DFT results

r²SCAN run on Ag5ScF8 (C2) finished: bulk modulus B_0 = 59 GPa
r²SCAN run on LaMg3Ag2 (P6/mmm) finished: bulk modulus B_0 = 53 GPa
r2SCAN+U run on NiTa2Te2O10 (P-1) finished: bulk modulus B_0 = 76 GPa
r²SCAN run on beta-germanium(IV) nitride finished: bulk modulus B_0 = 199 GPa; vs measured: bulk modulus 218 GPa (β)